Simulation summary

compound & case & theory & shortest bond from adsorbate N to surface Mo [Å] & N-H bond length within the adsorbate [Å] \\
\hline
NH2 adsorbed on Mo(110) precovered with 1.1 PhMe per nm² & surface cell area 1.75 nm² & rev-vdW-DF2 & 2.17 & 1.02 \\